DFT results

C₂₄H₃₂N₂O₄ (P1̄, No. 2) / DFT-HSE06 / calculated direct band gap: 1.88 eV / calculated E_g^SOC: 1.81 eV
CsHgMoCl₆ (P312, No. 149) / r²SCAN+U+rVV10 / maximum spin moment within an atomic sphere: 2.15 Bohr magnetons